DFT results

crystal, space group, method, result
Ta2NbTe4, Pm, r²SCAN, ρ 8.713 g/cm^3; average distance from each atom to its closest neighbor 2.806 Å; a 10.79 Å; b 3.645 Å; lattice parameter c 10.80 Å; angle β between the conventional lattice vectors a and c 120.0 degrees
In5Ga2As2Sb5, Cm, rev-vdW-DF2, DOS near E_F (about ±0.4 eV) 0.070 states/eV per atom